DFT results

DFT-PBEsol run on strontium gold nitride (Sr6AuN) (C2/m, No. 12) finished: density of states within about 0.4 eV of the Fermi level = 0.778 states/eV per atom